Within a learned potential, in random cells that it relaxed and DFT didn't, Pd13Ge2 (space group P-1) (pair: Ge Pd) is found to have a chemical ordering energy from an ML potential on its own optimized structures, without DFT reoptimization of 24 meV atom⁻¹.